First-principles data

According to DFT-r2SCAN, germanium in place of an tantalum atom in amorphous Ta39Al14N47 (site-averaged) (remark: a learned potential made the glass) has a Bader charge of Ge of -0.03 e, a Bader volume of Ge of 18.4 Å³, a magnetic moment of Ge of 0 μB and a distance from Ge to its nearest atom of 2.15 Å.